Calculations on monoclinic Pt$_2$Ag$_5$ [C2/m] with EAM (force field) (remark: without LO-TO splitting) yield a highest phonon wavenumber at q = 0 (without LO–TO splitting) of 185 cm⁻¹. With HSE06, we obtain for a (001)-oriented monoclinic Ti$_5$MnIr$_6$ surface [P2/m] (19.8 Å thick film) (remark: not the ground state; doubtful: it includes the strain energy of another functional's geometry) an E$_{surf}$ of 2.20 J/m^2.